Simulation summary

At the r2SCAN+rVV10 with HSE06 band edges level, Vac_Th in ThNI (P4/nmm) shows a unpaired electrons (charge +2) of 0.00, a unpaired electrons (charge +1) of 1 and a unpaired electrons (charge -4) of 0.00. According to r2SCAN with HSE06 band edges, O vacancy in MgTeO4 (P2/c) (site 4g at 0.24 0.12 0.59) (remark: further charges may be stable) has a unpaired electrons (charge +2) of 0.00, a unpaired electrons (charge +1) of 1 and a unpaired electrons (charge 0) of 0.00. At the r2SCAN with HSE06 band edges level, Pb_Bi in Bi3InMo2O12 (C2/c) (4e site (0, 0.16, 0.25)) shows a unpaired electrons (charge +1) of 0.00, a unpaired electrons (charge 0) of 1 and a unpaired electrons (charge -1) of 0.00. According to r2SCAN+rVV10 with HSE06 band edges, Vac_Rb in RbAgSe4 (P2_12_12_1) (remark: further charges may be stable) has a unpaired electrons (charge 0) of 1 and a unpaired electrons (charge -1) of 0.00.